Calculated properties

Sc3As2Bi (P63/mmc, hexagonal), on the lattice of Sc3P2Bi | r²SCAN | average distance from each atom to its closest neighbor 2.717 angstrom | average distance from the As site to its 6 nearest neighbors 2.683 angstrom
zirconium cobalt tin silicide (ZrCo6Sn4Si2) (P-6m2, hexagonal), on the lattice of ZrCo6Ge4Si2 | PBEsol | average distance from each atom to its closest neighbor 2.399 angstrom | first-shell ⟨d⟩ at the Sn site 2.479 angstrom
cadmium zinc tin oxide (CdZnSnO4) (Pmma, orthorhombic), -3% uniaxial strain along [001], other dimensions held | r²SCAN | average distance from each atom to its closest neighbor 2.015 angstrom | minimum first-shell coordination distance d_min of Sn 1.961 angstrom | maximum first-shell Sn–neighbour separation r_max 2.133 angstrom
intermetallic MnRu2PtNi4 (P4/mmm, tetragonal), on the lattice of MnFe2PtNi4 | PBEsol | average distance from each atom to its closest neighbor 2.508 angstrom | average distance from the Ru site to its 12 nearest neighbors 2.531 angstrom
sodium aluminum gallium fluoride (Na4AlGaF10) (C2/m, monoclinic), +3.6% shear strain between [100] and [010] | r²SCAN | average distance from each atom to its closest neighbor 1.952 angstrom | minimum first-shell coordination distance d_min of Ga 1.884 angstrom | maximum first-shell Ga–neighbour separation r_max 1.905 angstrom
iron gallium germanide (Fe5Ga2Ge) (I4/mmm, tetragonal), on the lattice of Fe5Si2Ge | PBEsol | average distance from each atom to its closest neighbor 2.408 angstrom | average distance from the Ga site to its 8 nearest neighbors 2.408 angstrom
Ga2STe2 (C2/m, monoclinic), +3.6% shear strain between [001] and [010] | r²SCAN+D3(BJ) | average distance from each atom to its closest neighbor 2.387 angstrom | minimum first-shell coordination distance d_min of Te 2.661 angstrom | maximum first-shell Te–neighbour separation r_max 2.694 angstrom
NiC2N2SeS (Cm, monoclinic), spins 120° spiral | rev-vdW-DF2 | average distance from each atom to its closest neighbor 1.438 angstrom
ZrSn3Se6Te2 (P3m1, trigonal), on the lattice of ZrPt3Se6Te2 | r²SCAN+rVV10 | average distance from each atom to its closest neighbor 2.705 angstrom | average distance from the Sn site to its 6 nearest neighbors 2.734 angstrom
Ta3NbW2Co2 (Pmm2), on the lattice of Ta3NbW2Ru2 | r²SCAN | average distance from each atom to its closest neighbor 2.753 angstrom | average distance from the Co site to its 8 nearest neighbors 2.749 angstrom
Hg3Mg5S7Se (P3m1, trigonal), +2% biaxial strain in the (0001) plane, other dimensions held | r²SCAN | average distance from each atom to its closest neighbor 2.508 angstrom | minimum first-shell coordination distance d_min of Se 2.562 angstrom | maximum first-shell Se–neighbour separation r_max 2.703 angstrom
CaNa2Se2 (P-3m1), on the lattice of CaAg2Se2 | r²SCAN | average distance from each atom to its closest neighbor 2.775 angstrom | average distance from the Na site to its 7 nearest neighbors 2.898 angstrom
intermetallic V4Co4Zn3Cu (I4mm, tetragonal), on the lattice of V4Ru4Zn3Cu | r²SCAN (remark: doubtful) | average distance from each atom to its closest neighbor 2.518 angstrom | average distance from the Co site to its 14 nearest neighbors 2.745 angstrom
intermetallic LaYMgAl (P4mm, tetragonal), on the lattice of LaYAgAl | r²SCAN | average distance from each atom to its closest neighbor 3.142 angstrom | average distance from the Mg site to its 13 nearest neighbors 3.419 angstrom
ordered Cd0.25Hg0.75Te (Pmn21, orthorhombic), -2.25% biaxial strain in the (001) plane, other dimensions held | r²SCAN | average distance from each atom to its closest neighbor 2.801 angstrom | minimum first-shell coordination distance d_min of Te 2.797 angstrom | maximum first-shell Te–neighbour separation r_max 2.811 angstrom
MoTe2 (P21/m), +3.38% shear strain between [001] and [010] | r²SCAN+D3(BJ) | average distance from each atom to its closest neighbor 2.728 angstrom | minimum first-shell coordination distance d_min of Te 2.692 angstrom | maximum first-shell Te–neighbour separation r_max 2.821 angstrom
Magnéli phase V9O17 | r²SCAN (remark: doubtful: the cells may differ in a second way, such as a distortion that only some of them made, so their differences needn't come from the stated change) | average distance from each atom to its closest neighbor 1.844 angstrom | minimum first-shell coordination distance d_min of O 1.727 angstrom | maximum first-shell O–neighbour separation r_max 2.146 angstrom
PbFI, two-dimensional structure, +1% uniaxial strain in its plane, at right angles to a shortest lattice vector | PBEsol | average distance from each atom to its closest neighbor 2.799 angstrom | thickness t measured between outermost atomic centres 6.096 angstrom | minimum first-shell coordination distance d_min of F 2.529 angstrom | maximum first-shell F–neighbour separation r_max 2.545 angstrom | in-plane transverse strain -0.238 %
intermetallic V5Ru2Fe (I4/mmm, tetragonal), +2% uniaxial strain along [001], other dimensions held | r²SCAN | average distance from each atom to its closest neighbor 2.545 angstrom | minimum first-shell coordination distance d_min of V 2.529 angstrom | maximum first-shell V–neighbour separation r_max 3.150 angstrom
intermetallic Sc3Pd2Hg (P4/mmm, tetragonal), on the lattice of Sc3Cu2Hg | r²SCAN | average distance from each atom to its closest neighbor 2.851 angstrom | average distance from the Pd site to its 8 nearest neighbors 2.829 angstrom
zirconium vanadium carbide (ZrV2C2) (Immm, orthorhombic), on the lattice of ZrNb2C2 | r²SCAN | average distance from each atom to its closest neighbor 2.107 angstrom | average distance from the V site to its 4 nearest neighbors 2.126 angstrom
strontium copper oxide (SrCuO2) (Cmmm, orthorhombic), on the lattice of SrAgO2 | r²SCAN | average distance from each atom to its closest neighbor 2.109 angstrom | first-shell ⟨d⟩ at the Cu site 1.991 angstrom
Ba4PbO5 (I4), on the lattice of Sr4PbO5 | PBEsol | average distance from each atom to its closest neighbor 2.455 angstrom | average distance from the Ba site to its 6 nearest neighbors 2.595 angstrom
HgSe (P3221), +2.4% uniaxial strain along [1-100], other dimensions held | HSE06 | average distance from each atom to its closest neighbor 2.489 angstrom | minimum first-shell coordination distance d_min of Hg 2.489 angstrom | maximum first-shell Hg–neighbour separation r_max 2.491 angstrom